Calculated properties

Compound  System  Method  Remark  Result
thermal ALD of MoSi2 on Si-terminated hexagonal MoSi2(10-11) from Mo((CH3)3CN)2(N(CH3)2)2, then Si2H6  doses: 10 Pa for 2 s then 100 Pa for 10 s, with 5 s purges  a mean-field microkinetic model on RPBE//rev-vdW-DF2 (worse than guessing on published processes)  this model missed its lab check; growth from the precursor alone may be false; the model has no sink for the precursor's carbon, so any that stays limits growth; saturation is unsure, as dense layers rebuild the surface; no growth of MoSi2; that may be false, as this functional puts deposition too far uphill  net GPC (Mo, 100 °C) 0.00 atoms/nm²; net GPC (Si, 100 °C) 0.00 atoms/nm²; net GPC (Mo, 200 °C) 0.00 atoms/nm²; net GPC (Si, 200 °C) 0.00 atoms/nm²; net GPC (Mo, 300 °C) 0.00 atoms/nm²; net GPC (Si, 300 °C) 0.00 atoms/nm²
thermal (non-plasma) ALD of Mo on Mo(110), a MoCp2Cl2 half-cycle followed by an O2 half-cycle  doses: 10 Pa for 2 s then 100 Pa for 10 s, with 5 s purges  a mean-field microkinetic model on rev-vdW-DF2 (worse than guessing on published processes)  this model missed its lab check; the precursor already loosens a ligand as it lands; the model has no sink for the precursor's carbon, so any that stays limits growth; saturation is unsure, as dense layers rebuild the surface; no growth of Mo, with solid C favoured; that may be false, as this functional puts deposition too far uphill  net GPC (Mo, 100 °C) 0.00 atoms/nm²; net GPC (Mo, 200 °C) 0.00 atoms/nm²